DFT results

According to r2SCAN meta-GGA, SrCa2IrO6 (space group P21/c) has a pressure coefficient of the band gap dE_g/dP of -8.6 meV/GPa, a calculated bandgap volume deformation potential αV of 0.92 eV, a calculated direct band gap deformation potential ∂Eg,dir/∂ln V of 0.92 eV, a volume scaling exponent of the magnetic moment of 0.09 and a bulk modulus B of 107 GPa.

According to r2SCAN meta-GGA, TiTaCrRu (space group P4mm) has an interband ε2 at 0.5 eV of 35, an interband ε2 at 0.75 eV of 25, an interband ε2 at 1 eV of 22, an interband ε2 at 1.25 eV of 21, an interband ε2 at 1.5 eV of 20 and an interband ε2 at 2 eV of 24.

At the r²SCAN+rVV10 shifted to the HSE06 gap level, Rb5AuBr4 (space group I4/mmm) shows a direct optical absorption onset E_onset at 1 μm⁻¹ of 3.44 eV, a calculated excess of the optical onset over the energy gap of 0.00 eV, a direct optical absorption onset E_onset at 10 μm⁻¹ of 4.46 eV, a direct absorption coefficient at 589 nm of 0.00 per μm and an ideal solar cell efficiency η (thickness L = 0.5 μm, direct absorption) of 1.5 %.

According to r2SCAN meta-GGA, TaGa3 (space group Imm2) has a ⟨V_Bader⟩(Ta) of 16.5 Å³ and a ⟨V_Bader⟩(Ga) of 16.1 Å³.